Simulation summary

| compound | symmetry | case | method | hole conductivity effective mass (directional harmonic mean) [m₀] |
|---|---|---|---|---|
| B1 C1 In1 O1 | - | 2D slab | PBEsol | 0.377 |
| Sb2SSeI2 | Pmn21 | -1.2% uniaxial strain along [010] | PBE+D4 | 0.994 |